First-principles data

CdI2-type HfSe₂, sheet, N = 4 layers | PBE+D3(BJ) | average nearest-neighbor distance 2.671 Å | geometric thickness (center to center of the outermost atoms) 21.42 Å | average layer spacing d_avg 6.081 Å
(101̄0)-oriented ScInN₂ surface (R3̄m), film 5.6 angstroms in thickness | GGA-PBEsol | average nearest-neighbor distance 2.084 Å | separation of the film's two opposite outermost atomic planes 4.399 Å | min. internuclear distance 1.991 Å
InSbSeSTe, sheet | GGA-PBEsol | average nearest-neighbor distance 2.758 Å | geometric thickness (center to center of the outermost atoms) 6.646 Å | a-axis length 6.904 Å | b lattice parameter 11.98 Å | average nearest-neighbor distance around Se (CN = 3) 2.833 Å | average nearest-neighbor distance around S (CN = 3) 2.654 Å
(001)-oriented Th2S3-type Ti₂O₃ surface, film 4.1 angstroms in thickness | GGA-PBE | average nearest-neighbor distance 1.901 Å | separation of the film's two opposite outermost atomic planes 3.123 Å | min. internuclear distance 1.800 Å
(100)-oriented KZn₂Ga₂ surface (P4/nmm), film 8.9 angstroms in thickness | GGA-PBE | average nearest-neighbor distance 2.783 Å | separation of the film's two opposite outermost atomic planes 7.173 Å | min. internuclear distance 2.613 Å
(101̄0)-oriented MgYAg surface (P6̄2m), film 6.5 angstroms in thickness | r²SCAN | average nearest-neighbor distance 2.889 Å | separation of the film's two opposite outermost atomic planes 5.021 Å | min. internuclear distance 2.779 Å
(112̄0)-oriented BaZrO₂ surface (R3m), film 3.7 angstroms in thickness | GGA-PBE | average nearest-neighbor distance 2.209 Å | separation of the film's two opposite outermost atomic planes 2.489 Å | min. internuclear distance 2.074 Å
(110)-oriented NaTl-type LiAl surface, film 6.7 angstroms in thickness | GGA-PBEsol | average nearest-neighbor distance 2.708 Å | separation of the film's two opposite outermost atomic planes 4.849 Å | min. internuclear distance 2.665 Å
(110)-oriented CoNiAl₂ surface (P4/mmm), film 4.0 angstroms in thickness | GGA-PBEsol | average nearest-neighbor distance 2.461 Å | separation of the film's two opposite outermost atomic planes 2.183 Å | min. internuclear distance 2.458 Å
Mn2NiAu (P4/mmm), (110) surface, 8.3 Å film | GGA-PBE | average nearest-neighbor distance 2.550 Å | separation of the film's two opposite outermost atomic planes 6.272 Å | min. internuclear distance 2.390 Å
W₄As₃Te₂I₃ (Pm), sheet, N = 2 layers | PBE+D3(BJ) | average nearest-neighbor distance 2.635 Å | geometric thickness (center to center of the outermost atoms) 23.65 Å | average layer spacing d_avg 13.30 Å
(001)-oriented TiMo surface (P2₁/m), film 5.1 angstroms in thickness | GGA-PBE | average nearest-neighbor distance 2.433 Å | separation of the film's two opposite outermost atomic planes 3.476 Å | min. internuclear distance 2.433 Å
(001)-oriented orthorhombic PbF₂ surface, film 7.6 angstroms in thickness | r²SCAN | average nearest-neighbor distance 2.354 Å | separation of the film's two opposite outermost atomic planes 5.864 Å | min. internuclear distance 2.267 Å
HfTiSi2 (P21/m), (110) surface, 15.1 Å film | GGA-PBE | average nearest-neighbor distance 2.518 Å | separation of the film's two opposite outermost atomic planes 13.83 Å | min. internuclear distance 2.378 Å
Li3N (P6/mmm), (11-20) surface, 12.6 Å film | GGA-PBEsol | average nearest-neighbor distance 1.947 Å | separation of the film's two opposite outermost atomic planes 11.04 Å | min. internuclear distance 1.877 Å
V2CAs (P63/mmc), (11-20) surface, 4.6 Å film | r²SCAN | average nearest-neighbor distance 2.106 Å | separation of the film's two opposite outermost atomic planes 3.814 Å | min. internuclear distance 1.960 Å